formula & symmetry & functional & result & experiment \\
\hline
ZrO(SO4) & Pnma & HSE06 & calculated least direct gap 5.38 eV; calculated band gap with spin-orbit coupling 5.38 eV & - \\
NaMo(SO4)2 & P-3 & HSE06 & sizes of the largest moments within atomic spheres (Mo) 1.78 μB & - \\
Ag2MnSbSe4 & Pmn21, No. 31 & r2SCAN+rVV10 & log moment slope with log volume 0.61; hydrostatic bulk modulus 44.0 GPa & - \\
BaTiTeO6 & P312 & r2SCAN & electrons per atom (filled shells, Te 5p) 1.2; band centre from the valence band top (filled shells, Te 5p) -4.75 eV; electrons per atom (filled shells, O 2p) 5.0; band centre from the valence band top (filled shells, O 2p) -1.84 eV & - \\
YbCoC2 & Amm2, No. 38 & r2SCAN & states at the Fermi level per eV per atom of its element (Yb 5d) 0.12; states at the Fermi level per eV per atom of its element (Yb 4f) 0.88; states at the Fermi level per eV per atom of its element (Co 3d) 0.54; states at the Fermi level per eV per atom of its element (C 2p) 0.092 & - \\
Sr3Pd3Al8 & Immm, No. 71 & r2SCAN & elastic constant (C44) 33.1 GPa; elastic constant (C55) 54.6 GPa; elastic constant (C66) 40.0 GPa & - \\
MnPaGe2O8 & I-4m2, No. 119 & r2SCAN+U & magnetisation 0.32 T; spin polarisation at Fermi level 59 % & - \\
Mg2Pd9Zn & P4/mmm, No. 123 & r2SCAN & resistivity times mean free path along worst axis 9.95 ×10⁻¹⁶ Ω m² & - \\
natrotantite (Na2Ta4O11) & - & r2SCAN & formation energy -3.0 eV per atom & - \\
NpCm2O6 & P-3m1, No. 164 & r2SCAN & electron effective mass 11.00 electron masses & - \\
Cs3Y2ScS6 & C2/m, No. 12 & r2SCAN+rVV10 & mean Bader basin volume (Cs) 34.1 Å³; mean Bader basin volume (Y) 14.6 Å³; mean Bader basin volume (Sc) 10.6 Å³; mean Bader basin volume (S) 31.5 Å³ & - \\
K2Y2UTe6 & C2/m, No. 12 & r2SCAN+rVV10 & electrons per atom (filled shells, K 3p) 6.0; band centre from the valence band top (filled shells, K 3p) -13.86 eV; electrons per atom (filled shells, Y 4d) 1.8; electrons per atom (filled shells, U 6d) 2.4; electrons per atom (filled shells, U 5f) 2.9; band centre from the valence band top (filled shells, U 5f) -0.48 eV & - \\
Al2O3 & R3m & r2SCAN & r2SCAN gap without the coupling 5.06 eV & Al2O3 (α, corundum, R-3c): band gap = 8.75 eV \\
Cu3MnSe2S2 & C2, No. 5 & r2SCAN & electrons per atom (filled shells, Cu 3d) 9.6; band centre from the Fermi level (filled shells, Cu 3d) -2.42 eV; electrons per atom (filled shells, Mn 3d) 5.4; band centre from the Fermi level (filled shells, Mn 3d) -2.83 eV; electrons per atom (filled shells, Se 4p) 4.8; band centre from the Fermi level (filled shells, Se 4p) -3.06 eV & - \\
Ca8IrSn2 & C2/m, No. 12 & r2SCAN & states at the Fermi level per eV per atom of its element (Ca 3d) 0.36; states at the Fermi level per eV per atom of its element (Ir 5d) 0.17; states at the Fermi level per eV per atom of its element (Sn 5s) 0.010; states at the Fermi level per eV per atom of its element (Sn 5p) 0.25 & - \\
HfNbSi2 & Pmc21, No. 26 & r2SCAN & mean Bader charge (Hf) 1.42 e; mean Bader charge (Nb) 0.86 e; mean Bader charge (Si) -1.14 e & - \\
SrCu5As2 & Immm & r2SCAN & permittivity at 633 nm (ε1) 3.2; permittivity at 633 nm (ε2) 7.8 & - \\
ScTi4Pt5 & P4/mmm, No. 123 & r2SCAN & mean Bader charge (Sc) 1.53 e; mean Bader charge (Ti) 1.43 e; mean Bader charge (Pt) -1.45 e & - \\
MgInTe2 & R-3m, No. 166 & r2SCAN+rVV10 & elastic constant (C11) 83.1 GPa; elastic constant (C12) 29.9 GPa; elastic constant (C13) 34.2 GPa; elastic constant (C33) 85.4 GPa; elastic constant (C44) 34.1 GPa; elastic constant (C14) 7.3 GPa & - \\
Zr2Ag3Au2 & Cmmm, No. 65 & r2SCAN & electrons per atom (filled shells, Zr 4d) 3.2; band centre from the Fermi level (filled shells, Zr 4d) -2.08 eV; electrons per atom (filled shells, Ag 4d) 9.8; band centre from the Fermi level (filled shells, Ag 4d) -4.77 eV; electrons per atom (filled shells, Au 5d) 9.5; band centre from the Fermi level (filled shells, Au 5d) -5.28 eV & - \\
Ba5Ga2Sb & I4/mcm, No. 140 & r2SCAN & magnetic moment 0.3 μB per atom & - \\
LiAgUTe3 & Cmcm, No. 63 & HSE06 & calculated least direct gap 1.37 eV & - \\
Ca2WMoO6 & P21/c, No. 14 & HSE06 & calculated least direct gap 1.33 eV & - \\
La2YPd2 & P4/mbm, No. 127 & r2SCAN & width of hyperbolic range 0.00 eV; mean interband ε2 from 800 to 2500 nm 42 & - \\